First-principles data

Q: What does DFT (r2SCAN) give for orthorhombic CsO6TeV [Imma]?
A: The net moment is 0.00 μB/atom.

Task: estimate the DFT (r2SCAN) result for the (11-26) surface of ThSc2Co9 [R-3m].
Answer: work function 3.76 eV

Q: What does DFT (r2SCAN) give for triclinic AsCdIn3Te4 [P1]?
A: The energy of formation is -0.48 eV/atom.

Task: estimate the DFT (r2SCAN) result for orthorhombic B2DyRu [Pnma].
Answer: spread of the superconducting gap over the Fermi surface in r2SCAN 48 %, coherence length without defects 5.3 nm, London penetration depth without defects in r2SCAN 132 nm, product of λ and the phonons' mean square energy in r2SCAN 1532 meV² and logarithmic mean energy of the phonons that couple in r2SCAN 24.5 meV

Q: What does r2SCAN+rVV10 give for tetragonal La4SrTe5 [I4/mmm]?
A: The volume is 34.2 Å³/atom.

Task: estimate the DFT (r2SCAN) result for cubic InMoTi2 [Fm-3m].
Answer: shear modulus 42 GPa and Young's modulus 115 GPa

Task: estimate the DFT (r2SCAN) result for C15b CaMgNi4.
Answer: density 5.93 g/cm³, energy above competing phases 7 meV/atom, cohesive energy 3.87 eV/atom and states at Fermi level 0.71 per eV per atom

Task: estimate the DFT (r2SCAN) result for the (10-13) facet of hexagonal Hf2InN [P6_3/mmc].
Answer: surface energy 1.68 J/m2